| crystal | functional | remark | result |
|---|---|---|---|
| GdScO3(100) with a cubic ZnS(110) overlayer | r2SCAN+rVV10 | - | W_sep 1.28 J/m²; minimum distance across the interface d_min 1.97 Å; interfacial dipole energy 1.32 eV |
| P63/mmc InGaO3(10-10) on Pnma SrZnO2(001), fit 3 | r2SCAN+rVV10 | - | W_sep 1.72 J/m²; minimum distance across the interface d_min 1.83 Å; interfacial dipole energy 0.612 eV |
| P-3m1 SnS2(0001) on Fm-3m ZrO2(111) | r2SCAN+rVV10 | - | W_sep 0.451 J/m²; minimum distance across the interface d_min 3.23 Å; interfacial dipole energy -0.464 eV |
| YNbO4(010) with a TiAl3(112) overlayer, lattice match 2 | r2SCAN+rVV10 | this method failed a lab check: work of separation | W_sep 1.26 J/m² |
| Fm-3m BaSe(100) on R-3m NaScO2(10-14) | r2SCAN+rVV10 | - | W_sep 0.418 J/m²; minimum distance across the interface d_min 2.83 Å; interfacial dipole energy 0.336 eV |
| Ta3N5(001) with a KDyS2(0001) overlayer | r2SCAN+rVV10 | - | W_sep 0.705 J/m²; minimum distance across the interface d_min 2.64 Å; interfacial dipole energy -2.95 eV |
| P-3m1 ZrSe2(0001) on Pnma GeSe(100) | r2SCAN+rVV10 | - | W_sep 0.323 J/m²; minimum distance across the interface d_min 3.25 Å; interfacial dipole energy 0.398 eV |
| OsSb2(010) with a BaPdS2(010) overlayer | r2SCAN+rVV10 | - | W_sep 0.423 J/m²; minimum distance across the interface d_min 2.70 Å; interfacial dipole energy -1.53 eV |
| SrAgP(10-12) with a Ru(10-10) overlayer, lattice match 2 | r2SCAN+rVV10 | this method failed a lab check: work of separation | W_sep 2.85 J/m² |
| PtCoO2(01-12) with an Ac(110) overlayer | r2SCAN+rVV10 | - | W_sep 2.66 J/m²; minimum distance across the interface d_min 2.36 Å; contact potential difference V_CPD -2.27 eV |
| Rb2S3(010) with a TaSi2(10-11) overlayer | r2SCAN+rVV10 | this method failed a lab check: work of separation | W_sep 1.77 J/m² |
| Cu2ZnSnS4(100) with a CoAsS(010) overlayer | r2SCAN+rVV10 | - | W_sep 0.888 J/m²; minimum distance across the interface d_min 2.21 Å; interfacial dipole energy 0.293 eV |